Computed values

[r2SCAN meta-GGA] Pd1−xRhx (x = 0.254) in Fm-3m, statistically disordered mixed crystal: mean nearest neighbour distances (Pd–Pd) = 2.76 Å, mean nearest neighbour distances (Pd–Rh) = 2.75 Å, mean nearest neighbour distances (Rh–Rh) = 2.71 Å
[r2SCAN meta-GGA] GaN1−xAsx (x = 0.073) in F-43m, statistically disordered mixed crystal: mean nearest neighbour distances (Ga–N) = 1.96 Å, mean nearest neighbour distances (Ga–As) = 2.28 Å
[r2SCAN meta-GGA] CoxRu1−xGa (x = 0.5) in Pm-3m, statistically disordered mixed crystal: mean nearest neighbour distances (Co–Ga) = 2.53 Å, mean nearest neighbour distances (Ru–Ga) = 2.56 Å
[r2SCAN meta-GGA] Hf2Ge0.75Ni0.25 in I4/mcm, random alloy: mean nearest neighbour distances (Hf–Ge) = 2.81 Å, mean nearest neighbour distances (Hf–Ni) = 2.78 Å, mean nearest neighbour distances (Ge–Ge) = 2.69 Å, mean nearest neighbour distances (Ge–Ni) = 2.58 Å, mean nearest neighbour distances (Ni–Ni) = 2.49 Å
[r²SCAN+U] LaV0.25Fe0.75O3 in Pnma, random alloy: mean nearest neighbour distances (V–O) = 2.01 Å, mean nearest neighbour distances (Fe–O) = 2.02 Å
[r2SCAN meta-GGA] Cu2Hg0.5Mn0.5GeS4 in Pmn2_1, statistically disordered mixed crystal: mean nearest neighbour distances (Hg–S) = 2.56 Å, mean nearest neighbour distances (Mn–S) = 2.43 Å
[r2SCAN meta-GGA] (GaxAl1−x)2Se3 (x = 0.95) in Cc, statistically disordered mixed crystal: mean nearest neighbour distances (Ga–Se) = 2.43 Å, mean nearest neighbour distances (Al–Se) = 2.41 Å
[r²SCAN+U] GdVxCr1−xO3 (x = 0.5) in Pnma, statistically disordered mixed crystal: mean nearest neighbour distances (V–O) = 2.02 Å, mean nearest neighbour distances (Cr–O) = 2.00 Å